{"formula": "SiH3SiHSiH3* on CsCl-structured RuSi(110), Ru/Si-terminated, precovered with 14.4 Si nm⁻²", "case": "0.97 nm² surface supercell", "xc": "r2SCAN+rVV10//rev-vdW-DF2", "remark": "the same calculation in rev-vdW-DF2 missed its lab check on clean surfaces; the surface itself rearranges; a bond is so stretched that an adsorbate may be little more than its pieces; an adsorbed state may be short-lived; the clean surface was searched harder than the layer", "ΔΔE_ads vs. clean surface (positive = weaker binding) [eV]": 2.90}
{"formula": "SiH4 adsorbed on Si-terminated C54-TiSi2(111) precovered with 10.3 CH3 per nm²", "case": "1.36 nm² cell", "xc": "optB88-vdW//rev-vdW-DF2", "remark": "the same calculation in rev-vdW-DF2 missed its lab check on clean surfaces; the surface itself rearranges; a pose with a barely broken bond is lower; an adsorbed state may be short-lived; the layer has a lower arrangement that the search missed; may include a further rebuilding of the surface", "ΔΔE_ads vs. clean surface (positive = weaker binding) [eV]": -0.06}
{"formula": "MoCl4 adsorbed on Mo(110) precovered with 10.7 CO per nm²", "case": "1.12 nm² cell", "xc": "r2SCAN+rVV10//rev-vdW-DF2", "remark": "the same calculation in rev-vdW-DF2 missed its lab check on clean surfaces; it may split as it lands; a ligand has nearly left the adsorbed molecule; an adsorbed state may be short-lived; it binds differently on the clean surface", "ΔΔE_ads vs. clean surface (positive = weaker binding) [eV]": 4.88}
{"formula": "CH3CH2OH adsorbed on Ru(0001) precovered with 0.6 cymene per nm²", "case": "1.59 nm² cell, cymene: p-cymene", "xc": "r2SCAN+rVV10//rev-vdW-DF2", "remark": "the same calculation in rev-vdW-DF2 missed its lab check on clean surfaces; the clean surface's cell may differ in width", "ΔΔE_ads vs. clean surface (positive = weaker binding) [eV]": 0.12}
{"formula": "HCOOH adsorbed on the Rh(211) surface with 1.7 preadsorbed EtCp ligands per nm²", "case": "1.78 nm² surface supercell", "xc": "rev-vdW-DF2", "remark": "this method missed its lab check on clean surfaces; the clean surface's cell may differ in width", "ΔΔE_ads vs. clean surface (positive = weaker binding) [eV]": 0.00}
{"formula": "Co(iPr-amd)2 adsorbed on Co/Si-terminated CoSi(100) precovered with 14.1 Si per nm²", "case": "1.56 nm² cell, iPr-amd: N,N'-diisopropylacetamidinate", "xc": "rev-vdW-DF2", "remark": "this method missed its lab check on clean surfaces; close to its periodic image, so may depend on the cell's size; the clean surface was searched harder than the layer; it binds differently on the clean surface", "ΔΔE_ads vs. clean surface (positive = weaker binding) [eV]": 2.09}
{"formula": "SiHCl3 adsorbed on Si-terminated NbSi2(10-12) precovered with 11.7 F per nm²", "case": "1.53 nm² cell", "xc": "RPBE//rev-vdW-DF2", "remark": "the same calculation in rev-vdW-DF2 missed its lab check on clean surfaces; the surface itself rearranges; the layer rearranges into a lower form than its reference; an adsorbed state may be short-lived; may include a further rebuilding of the surface", "ΔΔE_ads vs. clean surface (positive = weaker binding) [eV]": 0.01}
{"formula": "atomic H adsorbed on Si-terminated CoSi2(111) precovered with 2.7 (Cp) per nm²", "case": "1.49 nm² surface supercell", "xc": "r2SCAN+rVV10//rev-vdW-DF2", "remark": "the same calculation in rev-vdW-DF2 missed its lab check on clean surfaces; the search may have missed a lower arrangement of the layer; the clean surface's cell may differ in width", "ΔΔE_ads vs. clean surface (positive = weaker binding) [eV]": -0.02}
{"formula": "Sc(acac)3 adsorbed on Al/Sc-terminated Al3Sc(111) precovered with 10.3 Sc per nm²", "case": "2.03 nm² cell, acac: acetylacetonate", "xc": "optB88-vdW//rev-vdW-DF2", "remark": "the same calculation in rev-vdW-DF2 missed its lab check on clean surfaces; the surface itself rearranges; it may split as it lands; it binds differently on the clean surface", "ΔΔE_ads vs. clean surface (positive = weaker binding) [eV]": -8.84}
{"formula": "Si3H8 adsorbed on Si-terminated TaSi2(10-12) precovered with 7.9 Cl per nm²", "case": "1.53 nm² cell", "xc": "RPBE//rev-vdW-DF2", "remark": "the same calculation in rev-vdW-DF2 missed its lab check on clean surfaces; the surface itself rearranges; the layer rearranges into a lower form than its reference; an adsorbed state may be short-lived; it may split as it lands; may include a further rebuilding of the surface; the clean surface was searched harder than the layer; it binds differently on the clean surface", "ΔΔE_ads vs. clean surface (positive = weaker binding) [eV]": 0.32}
{"formula": "SiH2I* on CH3-precovered Si-terminated t-WSi2(112) (4.8 CH3 per nm²)", "case": "1.24 nm² surface supercell", "xc": "RPBE//rev-vdW-DF2", "remark": "the same calculation in rev-vdW-DF2 missed its lab check on clean surfaces; the surface itself rearranges; an adsorbed state may be short-lived", "ΔΔE_ads vs. clean surface (positive = weaker binding) [eV]": 1.29}
{"formula": "AlI3 adsorbed on (110)-oriented, Al/Co-terminated CoAl after prior adsorption of 3.3 PF3 per nm²", "case": "0.91 nm² surface supercell", "xc": "rev-vdW-DF2", "remark": "this method missed its lab check on clean surfaces; an adsorbed state may be short-lived; an adsorbate has partly split; it may split as it lands; a ligand has nearly left the adsorbed molecule", "ΔΔE_ads vs. clean surface (positive = weaker binding) [eV]": 1.33}
{"formula": "CH3OH adsorbed on Ir(111) precovered with 2.5 Me-amd per nm²", "case": "1.61 nm² cell, Me-amd: N,N'-dimethylacetamidinate", "xc": "optB88-vdW//rev-vdW-DF2", "remark": "the same calculation in rev-vdW-DF2 missed its lab check on clean surfaces; the clean surface's cell may differ in width; it binds differently on the clean surface", "ΔΔE_ads vs. clean surface (positive = weaker binding) [eV]": -0.08}
{"formula": "AlI3 on the Al-terminated CuAl2(001) slab (θ phase, initial I adatom density 6.8 per nm²)", "case": "1.46 nm² surface supercell", "xc": "r2SCAN+rVV10//rev-vdW-DF2", "remark": "the same calculation in rev-vdW-DF2 missed its lab check on clean surfaces; the surface itself rearranges; an adsorbed state may be short-lived; it binds differently on the clean surface", "ΔΔE_ads vs. clean surface (positive = weaker binding) [eV]": 1.58}
{"formula": "H adatom on Si-terminated tetragonal MoSi2(112) at an H precoverage of 4.8 nm⁻²", "case": "1.65 nm² surface supercell", "xc": "r2SCAN+rVV10//rev-vdW-DF2", "remark": "the same calculation in rev-vdW-DF2 missed its lab check on clean surfaces; the clean surface's cell may differ in width", "ΔΔE_ads vs. clean surface (positive = weaker binding) [eV]": 0.27}
{"formula": "Al(C2H5)3/Al3Ta(110) (Al-terminated, Al precoverage 17.2 nm⁻²)", "case": "1.4 nm² surface supercell", "xc": "r2SCAN+rVV10//rev-vdW-DF2", "remark": "the same calculation in rev-vdW-DF2 missed its lab check on clean surfaces; an adsorbed state may be short-lived; it may split as it lands", "ΔΔE_ads vs. clean surface (positive = weaker binding) [eV]": 0.67}
{"formula": "CH3C(CH2)NC on Ni/Si-terminated NiSi(111) in the presence of preadsorbed silicon (13.0 × 10¹⁴ atoms/cm²)", "case": "1.16 nm² surface supercell", "xc": "rev-vdW-DF2", "remark": "this method missed its lab check on clean surfaces; the surface itself rearranges; the clean surface was searched harder than the layer", "ΔΔE_ads vs. clean surface (positive = weaker binding) [eV]": 0.67}
{"formula": "H2O adsorbed on Si-terminated IrSi(011) (axes b < a < c) precovered with 5.1 OH per nm²", "case": "1.57 nm² surface supercell", "xc": "rev-vdW-DF2", "remark": "this method missed its lab check on clean surfaces; it binds differently on the clean surface", "ΔΔE_ads vs. clean surface (positive = weaker binding) [eV]": 0.02}
{"formula": "Al(N(CH3)2)3 adsorbed on Al/Ni-terminated NiAl(110) precovered with 8.5 CO per nm²", "case": "1.64 nm² surface supercell", "xc": "optB88-vdW//rev-vdW-DF2", "remark": "the same calculation in rev-vdW-DF2 missed its lab check on clean surfaces; it binds differently on the clean surface", "ΔΔE_ads vs. clean surface (positive = weaker binding) [eV]": 1.75}
{"formula": "H2 adsorbed on Al/Rh-terminated RhAl(110) precovered with 15.8 Al per nm²", "case": "1.01 nm² cell", "xc": "rev-vdW-DF2", "remark": "this method missed its lab check on clean surfaces; it may split as it lands; it binds differently on the clean surface", "ΔΔE_ads vs. clean surface (positive = weaker binding) [eV]": 0.47}
{"formula": "SiH3N(CH3)2 adsorbed on the CH2CHCH2-precovered Si-terminated NiSi2(111) surface (5.2 CH2CHCH2/nm²)", "case": "1.15 nm² surface supercell", "xc": "optB88-vdW//rev-vdW-DF2", "remark": "the same calculation in rev-vdW-DF2 missed its lab check on clean surfaces; the surface itself rearranges; the layer has a lower arrangement that the search missed; the search may have missed a lower arrangement of the layer; it binds differently on the clean surface", "ΔΔE_ads vs. clean surface (positive = weaker binding) [eV]": 0.28}
{"formula": "TiBr4 adsorbed on the CH3-precovered Al-terminated Al3Ti(110) surface (7.1 CH3/nm²)", "case": "1.4 nm² surface supercell", "xc": "rev-vdW-DF2", "remark": "this method missed its lab check on clean surfaces; an adsorbed state may be short-lived; the program warned about an electronic state; the layer has a lower arrangement that the search missed; the search may have missed a lower arrangement of the layer; the layer is metastable; it binds differently on the clean surface", "ΔΔE_ads vs. clean surface (positive = weaker binding) [eV]": 1.88}
{"formula": "atomic H on RuAl(100), Al termination, precovered by 7.4 Al per nm²", "case": "1.07 nm² surface supercell", "xc": "rev-vdW-DF2", "remark": "this method missed its lab check on clean surfaces; the clean surface was searched harder than the layer", "ΔΔE_ads vs. clean surface (positive = weaker binding) [eV]": 0.20}